Simulation summary

Compound  Space group  System  Functional  Result
Mg2ZrO4  No. 12  -  G0W0+BSE  binding energy of the lowest Q = 0 exciton 1.117 eV; photon energy of the first optically allowed exciton resonance 5.354 eV; 589 nm refractive index with excitonic contributions included 1.839
BSCl  P21/m  -  evGW+BSE  binding energy of the lowest Q = 0 exciton 1.083 eV; photon energy of the first optically allowed exciton resonance 4.402 eV; 589 nm refractive index with excitonic contributions included 1.913
KAuI2  No. 12  -  HSE06+BSE  binding energy of the lowest Q = 0 exciton 1.617 eV; 589 nm refractive index with excitonic contributions included 1.952
orthorhombic InVO4  -  +0.8% uniaxial deformation along [100]  HSE06+BSE  binding energy of the lowest Q = 0 exciton 1.053 eV; photon energy of the first optically allowed exciton resonance 3.771 eV; 589 nm refractive index with excitonic contributions included 2.102